First-principles data

Compound & Theory & Remark & Result \\
\hline
pseudomorphic Ag on 1L-MoS$_2$ & DFT-PBEsol & the same calculation in r2SCAN+rVV10 missed its lab check on wetting & energy cost per film atom of growing monolayer 1 from strain-free bulk metal (negative when wetting is favoured) 0.94 eV; energy cost per atom of growing monolayer 2 from strain-free bulk metal 0.13 eV; energy cost per atom of growing monolayer 3 from strain-free bulk metal 0.01 eV; γ(1 ML/substrate) − γ(bare substrate), with μ$_{metal}$ = E$_{bulk}$ 1.76 J m-2; per-atom atomization energy of the first adsorbed monolayer, to free atoms and the bare substrate 2.15 eV \\
pseudomorphic Zr on 1L-MoS$_2$ & rev-vdW-DF2 & the same calculation in r2SCAN+rVV10 missed its lab check on wetting & energy cost per film atom of growing monolayer 1 from strain-free bulk metal (negative when wetting is favoured) 0.76 eV; energy cost per atom of growing monolayer 2 from strain-free bulk metal -0.20 eV; energy cost per atom of growing monolayer 3 from strain-free bulk metal 0.02 eV; γ(1 ML/substrate) − γ(bare substrate), with μ$_{metal}$ = E$_{bulk}$ 1.40 J m-2; per-atom atomization energy of the first adsorbed monolayer, to free atoms and the bare substrate 5.59 eV \\
coherent epitaxial V film on Al(110) & r2SCAN+rVV10 & this method missed its lab check on wetting & energy cost per film atom of growing monolayer 1 from strain-free bulk metal (negative when wetting is favoured) 0.69 eV; energy cost per atom of growing monolayer 2 from strain-free bulk metal 0.25 eV; energy cost per atom of growing monolayer 3 from strain-free bulk metal -0.09 eV; γ(1 ML/substrate) − γ(bare substrate), with μ$_{metal}$ = E$_{bulk}$ 0.98 J m-2; per-atom atomization energy of the first adsorbed monolayer, to free atoms and the bare substrate 4.22 eV; first-monolayer subsurface energy relative to the surface overlayer, per atom (negative if burial is favoured) -0.98 eV \\
coherent epitaxial Cu film on Ir(100) & rev-vdW-DF2 & the same calculation in r2SCAN+rVV10 missed its lab check on wetting & energy cost per film atom of growing monolayer 1 from strain-free bulk metal (negative when wetting is favoured) -0.53 eV; energy cost per atom of growing monolayer 2 from strain-free bulk metal 0.04 eV; energy cost per atom of growing monolayer 3 from strain-free bulk metal -0.01 eV; γ(1 ML/substrate) − γ(bare substrate), with μ$_{metal}$ = E$_{bulk}$ -1.15 J m-2; per-atom atomization energy of the first adsorbed monolayer, to free atoms and the bare substrate 4.13 eV; first-monolayer subsurface energy relative to the surface overlayer, per atom (negative if burial is favoured) 1.10 eV \\
pseudomorphic Ir on Zr(0001) & rev-vdW-DF2 & the same calculation in r2SCAN+rVV10 missed its lab check on wetting & energy cost per film atom of growing monolayer 1 from strain-free bulk metal (negative when wetting is favoured) -0.25 eV; energy cost per atom of growing monolayer 2 from strain-free bulk metal 1.76 eV; energy cost per atom of growing monolayer 3 from strain-free bulk metal 0.68 eV; γ(1 ML/substrate) − γ(bare substrate), with μ$_{metal}$ = E$_{bulk}$ -0.44 J m-2; per-atom atomization energy of the first adsorbed monolayer, to free atoms and the bare substrate 7.95 eV; first-monolayer subsurface energy relative to the surface overlayer, per atom (negative if burial is favoured) -0.52 eV \\
coherent epitaxial Ni film on Ag(110) & DFT-PBEsol & the same calculation in r2SCAN+rVV10 missed its lab check on wetting & energy cost per film atom of growing monolayer 1 from strain-free bulk metal (negative when wetting is favoured) 1.22 eV; γ(1 ML/substrate) − γ(bare substrate), with μ$_{metal}$ = E$_{bulk}$ 1.68 J m-2; per-atom atomization energy of the first adsorbed monolayer, to free atoms and the bare substrate 4.24 eV; first-monolayer subsurface energy relative to the surface overlayer, per atom (negative if burial is favoured) -0.22 eV \\
coherent epitaxial Au film on Zn(0001) & rev-vdW-DF2 & the same calculation in r2SCAN+rVV10 missed its lab check on wetting & energy cost per film atom of growing monolayer 1 from strain-free bulk metal (negative when wetting is favoured) 0.24 eV; γ(1 ML/substrate) − γ(bare substrate), with μ$_{metal}$ = E$_{bulk}$ 0.64 J m-2; per-atom atomization energy of the first adsorbed monolayer, to free atoms and the bare substrate 3.13 eV; first-monolayer subsurface energy relative to the surface overlayer, per atom (negative if burial is favoured) -0.03 eV \\
coherent epitaxial Ag film on Rh(111) & rev-vdW-DF2 & the same calculation in r2SCAN+rVV10 missed its lab check on wetting & energy cost per film atom of growing monolayer 1 from strain-free bulk metal (negative when wetting is favoured) -0.20 eV; energy cost per atom of growing monolayer 2 from strain-free bulk metal 0.10 eV; energy cost per atom of growing monolayer 3 from strain-free bulk metal 0.13 eV; γ(1 ML/substrate) − γ(bare substrate), with μ$_{metal}$ = E$_{bulk}$ -0.51 J m-2; per-atom atomization energy of the first adsorbed monolayer, to free atoms and the bare substrate 2.97 eV; first-monolayer subsurface energy relative to the surface overlayer, per atom (negative if burial is favoured) 0.76 eV \\